First-principles data

[GGA-PBEsol] FeCo4(10-11) surface (P-3m1), thickness t = 8.5 Å: average nearest-neighbor distance ⟨dNN⟩ = 2.392 angstrom, slab thickness d between the centres of the outermost atoms = 7.742 angstrom, minimum interatomic distance = 2.329 angstrom
[rVV10] Re2SSeTe2 (P-1): K0 = 50 GPa
[r2SCAN+D3(BJ)+SOC] HfZr2PtTe8 (P3m1): mean density of states in a window of roughly ±0.4 eV centred on EF = 0.242 states/eV per atom
[r²SCAN] LaTe2S, sheet (remark: doubtful): work function = 4.91 eV